DFT results

| Formula | Space group | Theory | Remark | Energy of mixing ΔE_mix (reference states: TiSiO4 and ZrSiO4, both in space group P2) [meV atom⁻¹] |
|---|---|---|---|---|
| ZrTi2Si3O12 | P1, #1 | GGA-PBEsol | doubtful: it includes the strain energy of another functional's geometry | -2.049 |